Simulation summary

## gas-phase dissociation Et2S2 → CH3CH2S + CH3CH2S, parent molecule: diethyl disulfide
r²SCAN-D4//ωB97X-D3(BJ) results
remark: not checked against measurements
dissociation energy at 0 K: 2.68 eV

## the gas-phase dissociation LuBr3 → LuBr2 + Br
B2GP-PLYP-D3(BJ)//ωB97X-D3(BJ) results
remark: not checked against measurements
dissociation energy at 0 K: 4.53 eV

## gas-phase dissociation SiBr(NMe2)2 → Si(NMe2)2 + Br
ωB97M-V//ωB97X-D3(BJ) results
remark: not checked against measurements
dissociation energy at 0 K: 2.06 eV

## gas-phase dissociation IrCp(CO)(NCMe) → Ir(CO)(NCMe) + Cp, NCMe: acetonitrile
PBE0-D3(BJ)//ωB97X-D3(BJ) results
remark: not checked against measurements
dissociation energy at 0 K: 3.13 eV

## gas-phase dissociation CoCl2(SMe2) → CoCl2 + Me2S
ωB97M-V//ωB97X-D3(BJ) results
remark: not checked against measurements
dissociation energy at 0 K: 0.97 eV

## gas-phase dissociation Nb(NtBu)F → NbF + NtBu
ωB97M-V//ωB97X-D3(BJ) results
remark: not checked against measurements
dissociation energy at 0 K: 5.22 eV

## gas-phase dissociation HfCl3(OMe) → HfCl3 + OCH3
B2GP-PLYP-D3(BJ)//ωB97X-D3(BJ) results
remark: not checked against measurements
dissociation energy at 0 K: 5.48 eV

## the gas-phase dissociation SnBr3I → SnBr3 + I
CCSD(T)//ωB97X-D3(BJ) results
remark: not checked against measurements
dissociation energy at 0 K: 2.35 eV